DFT results

## ZnSnO₃ with an amorphous structure, reaction Zn-O + H2 → Zn-H + H-O of one molecule with one Zn-O bond, at one 1.99 Å bond picked as typical, with the attacked Zn bonded to 4 O, and the leaving O to 4 Zn at angles of 90°, 109° and 113° to the bond, with the molecule beside it, before it reacts
r2SCAN+rVV10 results
remark: a learned potential made the glass
net Bader charge of the zinc atom under attack: 1.31 e
QTAIM charge of the leaving O atom: -1.24 e
Bader charge on the attacking H atom of the molecule: -0.11 e
Bader charge of the transferred hydrogen: 0.09 e

## amorphous Zn2SiO4, reaction Zn-O + CH3OH → Zn-OCH3 + H-O of one molecule with one Zn-O bond, at one 1.94 Å bond picked for a low transition state, with the attacked Zn bonded to 4 O, and the leaving O to 1 Si and 2 Zn at angles of 91° and 164° to the bond, at the transition state
r2SCAN+rVV10 results
remark: a learned potential made the glass; other bonds change too; the attacked bond doesn't fully break
net Bader charge of the zinc atom under attack: 1.39 e
QTAIM charge of the leaving O atom: -1.50 e
Bader charge of the molecule-derived O: -1.20 e
Bader charge of the transferred hydrogen: 0.66 e